r2SCAN gives rubidium lithium sulfate (RbLiSO4) [F-43m] (remark: doubtful) a directional harmonic mean hole mass ⟨1/m_h*⟩⁻¹ of 2.641 m₀.
PBEsol predicts that ordered AuInSe0.5S1.5 [Cm] has a directional harmonic mean hole mass ⟨1/m_h*⟩⁻¹ of 0.874 m₀, a Voigt–Reuss–Hill shear modulus of 8.07 GPa, a VRH Young's modulus of 21.66 GPa, a Hill-averaged Poisson ratio of 0.342 and a longitudinal sound speed in the polycrystalline material of 2.289 km/s.
LAK gives Br6In2LaNa [R3] (remark: doubtful) a directional harmonic mean hole mass ⟨1/m_h*⟩⁻¹ of 3.807 m₀.
r2SCAN predicts that Mg3STe2 [Imm2] has a directional harmonic mean hole mass ⟨1/m_h*⟩⁻¹ of 0.707 m₀.
r2SCAN gives AlMg2NaSe4 [I-42m] (remark: doubtful) a directional harmonic mean hole mass ⟨1/m_h*⟩⁻¹ of 1.645 m₀.
r2SCAN gives ordered Cd0.2Mg0.8S0.2Se0.8 [Imm2] (remark: doubtful) a directional harmonic mean hole mass ⟨1/m_h*⟩⁻¹ of 0.672 m₀.
PBEsol gives HfSiS4 [I41/amd] a directional harmonic mean hole mass ⟨1/m_h*⟩⁻¹ of 0.951 m₀, a Voigt–Reuss–Hill shear modulus of 45.41 GPa, a VRH Young's modulus of 117.3 GPa, a C11 of 158.8 GPa and a C12 of 31.50 GPa.
rVV10 gives As2OS2 [P4/nmm] (remark: doubtful: the gap is so narrow that the bands may be inverted) a directional harmonic mean hole mass ⟨1/m_h*⟩⁻¹ of 0.082 m₀.